[HSE06 hybrid DFT] La4Sr3O9 [R3]: calculated electronic band gap = 4.7 eV
[PET-OMAD-S (machine-learned potential)] ZnLu2Sb [Amm2] (remark: without LO-TO splitting): highest phonon wavenumber at q = 0 (without LO–TO splitting) = 171 cm-1
[DFT (PBEsol)] MoNbSi2 [Imm2]: bulk modulus = 186 GPa
[HSE06 hybrid DFT] Zn2Pt2Ba [I4/mmm], at 1 GPa (remark: without LO-TO splitting): highest phonon wavenumber at q = 0 (without LO–TO splitting) = 169 cm-1
[SG4] VCs3O4 [Imm2]: volume = 24 Å^3/atom
[DFT (PBEsol)] Rh3Ru [Cmmm]: bulk modulus = 309 GPa
[DFT-LDA] AlNi5 [Cmmm], -3% uniaxial strain along [001]: mean density of states in a window of roughly ±0.2 eV centred on E_F = 1.187 states/eV per atom, near-E_F spin polarization = -42.72 %, maximum local spin moment = 0.266 μ_B
[r2SCAN meta-GGA] Ca2ThS4 [Cmmm], -1.5% uniaxial strain along [001]: lattice constant a = 8.069 Å, b = 11.63 Å, cell length c = 4.078 Å, calculated density = 3.824 g/cm³, average nearest-neighbor distance = 2.805 Å, minimum first-shell coordination distance d_min of Th = 2.775 Å